[GGA-PBE] AsPS4 [I-4, No. 82] (remark: doubtful: the cell is unstable against strain in DFT): elastic stiffness constant C11 = -15.96 GPa, elastic stiffness constant C12 = 42.74 GPa, elastic stiffness constant C13 = 10.76 GPa, elastic stiffness constant C33 = 18.59 GPa, elastic stiffness constant C44 = -147.6 GPa
[CHGNet 0.3.0 (machine-learned potential)] MoHfLi2O6 [R3, No. 146]: elastic stiffness constant C11 = 146.3 GPa, elastic stiffness constant C12 = 84.13 GPa, elastic stiffness constant C13 = 18.75 GPa, elastic stiffness constant C33 = 70.34 GPa, elastic stiffness constant C44 = 0.23 GPa
[GGA-PBEsol] Pt2WGa [Fm-3m] (remark: doubtful: the cell is unstable against strain in DFT): elastic stiffness constant C11 = 178.9 GPa, elastic stiffness constant C12 = 281.6 GPa, elastic stiffness constant C44 = 27.91 GPa
[PET-OMat-S (machine-learned potential)] TiO2 (titanium(IV) oxide) [P3121, No. 152]: elastic stiffness constant C11 = 92.70 GPa, elastic stiffness constant C12 = 55.80 GPa, elastic stiffness constant C13 = 66.68 GPa, elastic stiffness constant C33 = 102.5 GPa, elastic stiffness constant C44 = -8.67 GPa
[PET-OMAD-S (machine-learned potential)] C15 ZrV2 [Fd-3m]: elastic stiffness constant C11 = 119.5 GPa, elastic stiffness constant C12 = 126.0 GPa, elastic stiffness constant C44 = 0.51 GPa
[PET-OMAD-S (machine-learned potential)] PbBeSTe [R3m, No. 160]: elastic stiffness constant C11 = 99.33 GPa, elastic stiffness constant C12 = 56.00 GPa, elastic stiffness constant C13 = 19.94 GPa, elastic stiffness constant C33 = 92.71 GPa, elastic stiffness constant C44 = -13.54 GPa
[PET-OMat-S (machine-learned potential)] Au10HfCa [P6/mmm, No. 191]: elastic stiffness constant C11 = 148.2 GPa, elastic stiffness constant C12 = 111.0 GPa, elastic stiffness constant C13 = 81.46 GPa, elastic stiffness constant C33 = 157.8 GPa, elastic stiffness constant C44 = -0.12 GPa
[MACE-MPA-0 (machine-learned potential)] AuCrS2 [R-3m] (remark: not the ground state): elastic stiffness constant C11 = 102.3 GPa, elastic stiffness constant C12 = 72.35 GPa, elastic stiffness constant C13 = 73.61 GPa, elastic stiffness constant C33 = 98.82 GPa, elastic stiffness constant C44 = -94.64 GPa
[rigid-ion Morse (force field)] ordered Sn0.5Ge0.25Si0.25O2 [I-4, No. 82]: elastic stiffness constant C11 = 297.7 GPa, elastic stiffness constant C12 = 320.2 GPa, elastic stiffness constant C13 = 83.35 GPa, elastic stiffness constant C33 = 161.4 GPa, elastic stiffness constant C44 = 30.89 GPa
[SevenNet-l3i5 (machine-learned potential)] AuCs3S [P63/mmc, No. 194] (remark: doubtful: it relaxed to a cell whose proportions differ from the given one's by over 8%): elastic stiffness constant C11 = 12.11 GPa, elastic stiffness constant C12 = 8.00 GPa, elastic stiffness constant C13 = -3.31 GPa, elastic stiffness constant C33 = 15.23 GPa, elastic stiffness constant C44 = -1.28 GPa
[PBE+D3] zinc blende silver monobromide: elastic stiffness constant C11 = 31.54 GPa, elastic stiffness constant C12 = 31.57 GPa, elastic stiffness constant C44 = 1.69 GPa
[MACE-MPA-0+D3(BJ) (machine-learned potential)] SnZr2HfO8 [I-4, No. 82]: elastic stiffness constant C11 = 436.9 GPa, elastic stiffness constant C12 = 130.5 GPa, elastic stiffness constant C13 = 94.62 GPa, elastic stiffness constant C33 = 297.7 GPa, elastic stiffness constant C44 = 24.22 GPa
[EAM (force field)] Co3Cu2 [P-3m1, No. 164]: elastic stiffness constant C11 = 116.3 GPa, elastic stiffness constant C12 = 154.8 GPa, elastic stiffness constant C13 = 75.60 GPa, elastic stiffness constant C33 = 220.5 GPa, elastic stiffness constant C44 = -2.43 GPa
[DFT-LDA] Sn3Sb4 [P63/m, No. 176]: elastic stiffness constant C11 = 19.63 GPa, elastic stiffness constant C12 = 21.46 GPa, elastic stiffness constant C13 = 15.28 GPa, elastic stiffness constant C33 = 30.73 GPa, elastic stiffness constant C44 = 1.07 GPa
[GGA-PBE] bcc cobalt metal (remark: doubtful: the cell is unstable against strain in DFT): elastic stiffness constant C11 = 180.8 GPa, elastic stiffness constant C12 = 206.8 GPa, elastic stiffness constant C44 = 131.9 GPa
[GGA-PBE] TiGe [P63mc, No. 186], lattice fixed to that of SnGe: elastic stiffness constant C11 = 40.45 GPa, elastic stiffness constant C12 = 22.87 GPa, elastic stiffness constant C13 = 22.78 GPa, elastic stiffness constant C33 = 16.57 GPa, elastic stiffness constant C44 = 11.08 GPa
[rigid-ion Morse (force field)] ZrAl2BaO6 [P4/mmm, No. 123]: elastic stiffness constant C11 = 230.0 GPa, elastic stiffness constant C12 = 232.1 GPa, elastic stiffness constant C13 = 137.8 GPa, elastic stiffness constant C33 = 315.4 GPa, elastic stiffness constant C44 = 106.5 GPa
[PET-OMAD-S (machine-learned potential)] GaIn2NAs2 [P3m1, No. 156]: elastic stiffness constant C11 = 37.46 GPa, elastic stiffness constant C12 = 95.80 GPa, elastic stiffness constant C13 = 46.71 GPa, elastic stiffness constant C33 = 145.0 GPa, elastic stiffness constant C44 = 23.19 GPa
[GGA-PBEsol] Ni3Ga [Fm-3m] (remark: doubtful: the cell is unstable against strain in DFT): elastic stiffness constant C11 = 177.3 GPa, elastic stiffness constant C12 = 219.0 GPa, elastic stiffness constant C44 = 143.0 GPa
[PET-MAD-S 1.6 (machine-learned potential)] GaBi (gallium bismide) [P4/mmm, No. 123], lattice fixed to that of GaSb (remark: doubtful: it relaxed to a cell whose proportions differ from the given one's by over 8%): elastic stiffness constant C11 = 104.2 GPa, elastic stiffness constant C12 = 55.74 GPa, elastic stiffness constant C13 = 51.19 GPa, elastic stiffness constant C33 = 58.45 GPa, elastic stiffness constant C44 = 20.73 GPa
[PET-OMat-S+D3(BJ) (machine-learned potential)] AgBS2 [I-42d, No. 122]: elastic stiffness constant C11 = 144.0 GPa, elastic stiffness constant C12 = 92.87 GPa, elastic stiffness constant C13 = 83.50 GPa, elastic stiffness constant C33 = 110.4 GPa, elastic stiffness constant C44 = -187.5 GPa
[GGA-PBEsol] Na2O (sodium monoxide) [Pn-3m, No. 224]: elastic stiffness constant C11 = 27.16 GPa, elastic stiffness constant C12 = 31.91 GPa, elastic stiffness constant C44 = 14.51 GPa
[r2SCAN meta-GGA] bcc titanium (remark: doubtful: the cell is unstable against strain in DFT): elastic stiffness constant C11 = 89.14 GPa, elastic stiffness constant C12 = 123.4 GPa, elastic stiffness constant C44 = 43.40 GPa
[DFT-LDA] Al2NP [P-6m2, No. 187] (remark: doubtful: the cell is unstable against strain in DFT): elastic stiffness constant C11 = 170.3 GPa, elastic stiffness constant C12 = 227.8 GPa, elastic stiffness constant C13 = 33.35 GPa, elastic stiffness constant C33 = 53.36 GPa, elastic stiffness constant C44 = 12.09 GPa